[LAK on r2SCAN geometries] melt-quenched amorphous InGaZnO4 (quench rate 270 K/ps), O atom (bonded to 2 In and 1 Ga; 2.65 Å from the defect) at interstitial H (charge -1; as H on metal; nearest metals Zn at 1.6 Å, Zn at 2.0 Å, In at 2.7 Å, Ga at 2.8 Å and Zn at 3.1 Å) (remark: such values missed their lab check; a learned potential made the glass; usually not the lowest form at this charge; includes a lasting rearrangement of the glass): quadrupole coupling C_Q of ¹⁷O = 4.09 MHz